First-principles data

r2SCAN+rVV10 run on β-Si3N4(0001) with 6.0 NH2 and 6.0 NH per nm², etch step (*N)SiF3 + MeOH(g) → *NH + SiF3(OCH3)(g) (MeOH breaking the last Si-N back bond; once the site has reacted with 2 HF; the site also has a dative bond), 1.50 nm² cell (remark: the reference surface relaxed to a lower form) finished: equilibrium length of the product's new N-H bond = 1.01 Å